DFT results

PET-OMat-S (machine-learned potential) predicts that YHfC4 (space group Pmmm) (+0.5% biaxial strain in the (001) plane) has an atomic volume of 11 Å3/atom. Vashishta (force field) predicts that alpha-cristobalite silica (+2.4% (001) biaxial strain, out-of-plane dimension fixed) has a strain energy of 3.478 meV/atom and a mean in-plane normal stress in the tension-positive convention of 1.643 GPa. PET-OMat-S (machine-learned potential) predicts that Mn₃FePd₃Ni (space group Imm2) (remark: not the ground state) has an atomic volume of 14 Å3/atom. MACE-MPA-0 (machine-learned potential) gives ordered PbHf₀.₅Ti₀.₅O₃ (space group P4mm) an elastic constant C11 of 240.1 GPa, an elastic constant C12 of 75.09 GPa, an elastic constant C13 of 80.37 GPa, an elastic constant C33 of 104.1 GPa and an elastic constant C44 of -125.8 GPa.